Calculated properties

monoclinic zinc tungsten oxide; DD-r2SCANH; calculated E_gap 5.01 eV
tetragonal TiIr, [001] axis strained uniaxially by -0.8%; hybrid DFT (HSE06); calculated E_gap 0.00 eV; vs experiment: unstrained TiIr (phase not stated): band gap = 0 eV (a metal, no gap)
ordered Mg0.2Zn0.8S0.2Te0.8 (I-4m2); B3PW91; calculated E_gap 2.60 eV
V2B (I4/mcm), at 20 GPa; DFT-PBEsol; calculated E_gap 0.00 eV
MgSn5O6 (P4mm), ε_biax = -1% in the (001) plane; HSE06@PBE; calculated E_gap 0.74 eV
Co2Pd8Ga (C2/m); DFT (r2SCAN); calculated E_gap 0.00 eV
CuGaCl4 (I-4); r2SCANh; calculated E_gap 3.42 eV
Hf3FeIr2 (P4/mmm), fixed Hf3FeCo2 cell; DFT (r2SCAN); calculated E_gap 0.00 eV
PdAl6 (P4/mmm); HSE12s+SOC; calculated E_gap 0.00 eV
AgCu3Bi3 (I4mm); BLYP; calculated E_gap 0.00 eV
Ag3Sb2 (Ibam); hybrid DFT (HSE06); calculated E_gap 0.00 eV
Ru6Al4CuNi (P3m1), fixed Ru6Co4CuNi cell; HISS; calculated E_gap 0.00 eV
Rb2NiBr5 (I4mm); PBE0-1/3; calculated E_gap 1.84 eV
Sc2LiAgTe4 (Ima2); hybrid DFT (HSE06); calculated E_gap 1.06 eV
FePt2Pd6 (C2/m); vdW-DF2; calculated E_gap 0.00 eV
EuHg (Pm-3m), initial structure: CsCl type; DFT-PBEsol; calculated E_gap 0.00 eV